Simulation summary

crystal	system	functional	remark	result
near-interface O vacancy with incorporated NH in model 2 of the a-SiO2/a-InGaZnO4 stack	distance from interface 2 into the amorphous InGaZnO4: 1.3 Å	HISS	one site in one model; includes a wider rearrangement of the stack; its depth differs with its charge; the same calculation in HSE06 missed its lab check	ε(+2/0) − E_VBM, a-InGaZnO4 1.98 eV
near-interfacial V_O defect with one N atom added, a-Al2O3 on a-InGaZnO4	distance from interface 1 into the amorphous InGaZnO4: 0.2 Å	TASK	one site in one model; a metastable level in HSE06; includes a wider rearrangement of the stack; the same calculation in HSE06 missed its lab check	ε(+3/+2) − E_VBM, a-InGaZnO4 1.15 eV; ε(+2/+1) − E_VBM, a-InGaZnO4 1.31 eV